Calculated properties

crystal	space group	case	method	remark	activation energy of diffusion at a fixed vacancy concentration [eV]
CuAl2	#140	vacancy-mediated Rh diffusion, substitutional on the Al site, paired with V_Al	PBEsol on r²SCAN geometries	the same calculation in r2SCAN missed its lab check	0.75